{"formula": "Si(100)-(2×1):H (one H per dimer atom)", "case": "reaction Si-H* + Ti(NMe2)4 → Si-NMe2* + TiH(NMe2)3 (ligand's swap with surface hydrogen), simulation box cross-sectional area: 1.18 nm2", "xc": "r2SCAN+rVV10", "remark": "its k-points omit Γ, so the gap may be too wide", "highest occupied level of the slab (before the step, relative to vacuum) [eV]": -5.26, "lowest unoccupied level of the slab (before the step, relative to vacuum) [eV]": -3.56, "highest occupied level of the slab (after the step, with any gaseous product gone, relative to vacuum) [eV]": -4.89, "lowest unoccupied level of the slab (after the step, with any gaseous product gone, relative to vacuum) [eV]": -3.29}
{"formula": "OH-covered a-InGaZnO4 with 6.9 OH sites per nm²", "case": "reaction O-H* + ZrCl4 → O-ZrCl3* + HCl (first ligand exchange), simulation box cross-sectional area: 1.16 nm2", "xc": "r2SCAN+rVV10", "remark": "one patch of a glass that a learned potential made", "highest occupied level of the slab (before the step, relative to vacuum) [eV]": -5.86, "lowest unoccupied level of the slab (before the step, relative to vacuum) [eV]": -3.99}
{"formula": "hydroxylated monoclinic ZrO2(-111), with 4.5 bridging OH per nm²", "case": "reaction O-H* + HfCp(NMe2)3 → O-Hf(C5H5)(NMe2)2* + HNMe2 (first ligand exchange), 1.33 nm² cell", "xc": "r2SCAN+rVV10", "highest occupied level of the slab (before the step, relative to vacuum) [eV]": -6.53, "lowest unoccupied level of the slab (before the step, relative to vacuum) [eV]": -2.10, "change in the cell's outward dipole (at the transition state, from the surface before the step) [e Å]": 0.25, "Hirshfeld charge of the reacting O atom (at the transition state) [e]": -0.40}
{"formula": "(110)-oriented germanium in which every top surface atom carries one F atom", "case": "etch step (*Ge)(*GeF)GeF2 + HCl(g) → (*Ge)GeClF2 + *GeHF (HCl breaking the Ge-Ge chain bond; once the site has reacted with 1 F2), simulation box with 1.36 nm² in-plane area", "xc": "r2SCAN+rVV10", "remark": "its k-points omit Γ, so the gap may be too wide", "highest occupied level of the slab (before the step, relative to vacuum) [eV]": -7.65, "lowest unoccupied level of the slab (before the step, relative to vacuum) [eV]": -5.65}
{"formula": "clean bixbyite Y2O3(111) surface", "case": "etch step CH3F(g) → CH3 (on 1 O) + F (on 3 Y) (CH3F breaking its C-F bond), simulation box with 1.94 nm² in-plane area", "xc": "r2SCAN+rVV10", "highest occupied level of the slab (before the step, relative to vacuum) [eV]": -5.72, "lowest unoccupied level of the slab (before the step, relative to vacuum) [eV]": -2.22, "change in the cell's outward dipole (at the transition state, from the surface before the step) [e Å]": 0.35}
{"formula": "α-cristobalite SiO2(101) with 4.9 NH2 per nm²", "case": "etch step (*O)3Si(NH2) + HF(g) → (*O)3SiF + NH3(g) (HF replacing NH2), 1.63 nm² cell", "xc": "r2SCAN+rVV10", "remark": "the surface is metastable, as it has a lower form", "highest occupied level of the slab (before the step, relative to vacuum) [eV]": -5.93, "lowest unoccupied level of the slab (before the step, relative to vacuum) [eV]": -0.50, "highest occupied level of the slab (after the step, with any gaseous product gone, relative to vacuum) [eV]": -5.96, "lowest unoccupied level of the slab (after the step, with any gaseous product gone, relative to vacuum) [eV]": -0.71}
{"formula": "bare Si0.5Ge0.5(100), with buckled dimers (p(2×2))", "case": "etch step (*Ge)(*GeBr)(*Si)SiBr → (*Ge)(*Si)SiBr2 + *Ge (Br moving from its neighbour; once the site has reacted with 1 Br2), 1.22 nm² cell", "xc": "r2SCAN+rVV10", "remark": "its k-points omit Γ, so the gap may be too wide; one random arrangement of the alloy", "highest occupied level of the slab (before the step, relative to vacuum) [eV]": -5.63, "lowest unoccupied level of the slab (before the step, relative to vacuum) [eV]": -4.96}
{"formula": "clean Si(001)-2×1 with the top atomic layer made of P", "case": "neutral In atom on Si's site, simulation box cross-sectional area: 2.36 nm2", "xc": "r2SCAN+rVV10", "remark": "its k-points omit Γ, so the gap may be too wide", "highest occupied level of the slab (with In in the ninth atomic layer, relative to vacuum) [eV]": -5.79, "lowest unoccupied level of the slab (with In in the ninth atomic layer, relative to vacuum) [eV]": -5.68}
{"formula": "wurtzite-phase ZnO(0001) with a bridging OH density of 5.6 nm⁻²", "case": "etch step *Zn + *OH + HCl(g) + H2O(g) → *Zn-Cl + H2O(g) + H2O(g) (HCl turning OH into H2O, with H2O as the proton's relay), simulation box with 1.08 nm² in-plane area", "xc": "r2SCAN+rVV10", "remark": "the polar slab has an unscreened field", "highest occupied level of the slab (before the step, relative to vacuum) [eV]": -4.23, "lowest unoccupied level of the slab (before the step, relative to vacuum) [eV]": -2.70}
{"formula": "TiO2(101) (anatase), bare", "case": "reaction AlMe3 → AlMe2* + Me* (dissociative adsorption), simulation box cross-sectional area: 1.16 nm2", "xc": "r2SCAN+rVV10", "highest occupied level of the slab (before the step, relative to vacuum) [eV]": -7.85, "lowest unoccupied level of the slab (before the step, relative to vacuum) [eV]": -4.97, "change in the cell's outward dipole (at the transition state, from the surface before the step) [e Å]": 0.20}
{"formula": "NH2/NH-terminated β-Si3N4(0001) (6.0 and 6.0 nm⁻², respectively)", "case": "reaction Si-N-H* + AlMe3 → Si-N-AlMe2* + CH4 (next cycle's ligand exchange; following N-H* + SiCl4 → N-SiCl3* + HCl and then N-SiCl3* + NH3 → N-SiCl2(NH2)* + HCl and then N-SiCl2(NH2)* + NH3 → N-SiCl(NH2)2* + HCl and then N-SiCl(NH2)2* + NH3 → N-Si(NH2)3* + HCl; the grafted Si is bonded to one NH of the surface), simulation box cross-sectional area: 1.50 nm2", "xc": "r2SCAN+rVV10", "highest occupied level of the slab (before the step, relative to vacuum) [eV]": -4.33, "lowest unoccupied level of the slab (before the step, relative to vacuum) [eV]": -0.68, "change in the cell's outward dipole (at the transition state, from the surface before the step) [e Å]": -0.25}
{"formula": "monoclinic HfO2(001) bearing 7.6 bridging OH per nm² (hydroxylated)", "case": "reaction O-H* + SiH(NMe2)3 → O-SiH(NMe2)2* + HNMe2 (first ligand exchange), simulation box cross-sectional area: 1.06 nm2", "xc": "r2SCAN+rVV10", "highest occupied level of the slab (after the step, with any gaseous product gone, relative to vacuum) [eV]": -5.43, "lowest unoccupied level of the slab (after the step, with any gaseous product gone, relative to vacuum) [eV]": -1.58, "change in the cell's outward dipole (after the step, with any gaseous product gone, from the surface before the step) [e Å]": 0.43}
{"formula": "clean InP(001)-2×4 reconstruction with mixed dimers", "case": "reaction Sb2(g) → Sb2* (adsorption of a growth species), simulation box cross-sectional area: 2.77 nm2", "xc": "r2SCAN+rVV10", "remark": "a bond of the slab itself opens; its k-points omit Γ, so the gap may be too wide", "highest occupied level of the slab (before adsorption, relative to vacuum) [eV]": -4.67, "lowest unoccupied level of the slab (before adsorption, relative to vacuum) [eV]": -3.30, "highest occupied level of the slab (with the molecule adsorbed, relative to vacuum) [eV]": -4.61, "lowest unoccupied level of the slab (with the molecule adsorbed, relative to vacuum) [eV]": -3.45}
{"formula": "fluorinated β-Ga2O3(010), with 2.9 terminal F and 8.7 bridging F per nm²", "case": "etch step *GaF3 + HCl(g) → *GaF3-Cl + H (on 1 O), where Cl is shared with Ga (HCl splitting its H-Cl bond), 1.37 nm² cell", "xc": "r2SCAN+rVV10", "remark": "the surface is metastable, as it has a lower form", "highest occupied level of the slab (before the step, relative to vacuum) [eV]": -8.95, "lowest unoccupied level of the slab (before the step, relative to vacuum) [eV]": -5.68, "change in the cell's outward dipole (at the transition state, from the surface before the step) [e Å]": -0.28}
{"formula": "hydrogen-covered AlN(000-1)", "case": "reaction SiH2Cl2(g) + H* → SiH2Cl* + HCl(g) (exchange with a surface group; the molecule's Cl atom bonds to the surface group's H atom, and the rest of the molecule stays on the surface) at a surface N atom, 0.75 ML H (per top-layer atom), cell area 1.00 nm²", "xc": "r2SCAN+rVV10", "remark": "its k-points omit Γ, so the gap may be too wide", "highest occupied level of the slab (before the step, relative to vacuum) [eV]": -4.28, "lowest unoccupied level of the slab (before the step, relative to vacuum) [eV]": -0.69, "highest occupied level of the slab (after the step, with any gaseous product gone, relative to vacuum) [eV]": -4.83}
{"formula": "bare GaN (11-20) surface", "case": "reaction Si2H6(g) → SiH3* + SiH3* (dissociative adsorption; SiH3 goes to the N atom and SiH3 to the Ga atom) at two bonded surface atoms (bare Ga and bare N), simulation box cross-sectional area: 1.14 nm2", "xc": "r2SCAN+rVV10", "remark": "its k-points omit Γ, so the gap may be too wide", "highest occupied level of the slab (before the step, relative to vacuum) [eV]": -6.22, "lowest unoccupied level of the slab (before the step, relative to vacuum) [eV]": -3.12, "highest occupied level of the slab (after the step, with any gaseous product gone, relative to vacuum) [eV]": -5.69, "lowest unoccupied level of the slab (after the step, with any gaseous product gone, relative to vacuum) [eV]": -3.05}
{"formula": "adsorbate-free rutile SnO2(110)", "case": "etch step *Sn + *OH + HBr(g) → *Sn-Br + H2O(g) (HBr turning OH into H2O; once the site has reacted with 1 HBr), simulation box with 1.29 nm² in-plane area", "xc": "r2SCAN+rVV10", "remark": "sensitive to the slab's thickness", "highest occupied level of the slab (before the step, relative to vacuum) [eV]": -7.74, "lowest unoccupied level of the slab (before the step, relative to vacuum) [eV]": -6.35, "highest occupied level of the slab (after the step, with any gaseous product gone, relative to vacuum) [eV]": -8.04, "lowest unoccupied level of the slab (after the step, with any gaseous product gone, relative to vacuum) [eV]": -6.72}